Simulation summary

hcp zinc metal(11$\bar{2}$0) (space group P6$_3$/mmc), 9.2 Å thick by LDA => work function Φ 4.42 eV [lab value: Zn (P63/mmc): work function = 4.33 eV (polycrystal or average over low-index faces)]
N$_2$NbTa(11$\bar{2}$0) (space group P$\bar{6}$m2), 8.9 Å thick by PBE => work function Φ 4.02 eV
GaNiTi(10$\bar{1}$0) (space group P$\bar{6}$2m), 17.4 Å thick by PBEsol => work function Φ 4.32 eV
MoSi$_6$W$_2$(100) (space group Fmmm), 4.6 Å thick by PBE => work function Φ 4.55 eV
MoSi$_2$Ti(100) (space group Pmn2$_1$), 3.9 Å thick by PBE => work function Φ 4.47 eV
LiPd, (11-20) film, about 10 Å thick by r2SCAN => work function Φ 3.39 eV
Ni (space group Fm-3m), (111) surface, 9.9 Å film by LDA => work function Φ 5.50 eV [lab value: work function = 5.4 eV (single crystal, (111) face, photoemission)]
GePdPtSi(100) (space group Pmn2$_1$), 5.3 Å thick by PBE => work function Φ 4.48 eV